Calculated properties

## Cs2RbKCd4Sb4 (space group C2/m), at 4 GPa
r2SCAN results
lattice constant a: 21.78 Å
lattice constant b: 4.767 Å
lattice constant c: 8.249 Å
density: 5.560 g/cm³
mean distance to the nearest neighbour: 3.062 Å
shortest distance from Cs to its first shell of neighbours: 3.820 Å

## LaLiCdAs$_{2}$ (space group P3m1), +0.75% (0001) biaxial strain
HSE06 results
lattice constant a: 4.438 Å
lattice constant c: 7.097 Å
density: 5.599 g/cm³
mean distance to the nearest neighbour: 2.768 Å
shortest distance from Li to its first shell of neighbours: 2.711 Å
longest distance from Li to its first shell of neighbours: 3.121 Å

## Ta3NbO6 (space group P-1), -1.2% uniaxial strain along [100]
r2SCAN results
lattice constant a: 6.634 Å
lattice constant b: 6.736 Å
lattice constant c: 6.747 Å
density: 8.933 g/cm³
mean distance to the nearest neighbour: 2.020 Å
shortest distance from Nb to its first shell of neighbours: 2.103 Å

## VTe (space group Cmcm), +2.4% strain applied along the [100] axis
PBEsol results
lattice constant a: 4.308 Å
lattice constant b: 7.214 Å
lattice constant c: 5.365 Å
density: 7.112 g/cm³
mean distance to the nearest neighbour: 2.728 Å
shortest distance from V to its first shell of neighbours: 2.683 Å